Calculated properties

Task: estimate the HSE result for a neutral vacancy on the palladium sublattice (VPd) (7-fold site) in Ca$_3$Pd$_7$Ag$_2$ in C2/m (36-atom cell, from the pure elements) (remark: doubtful: it includes the strain energy of another functional's geometry).
Answer: formation energy E$_f$ 1.46 eV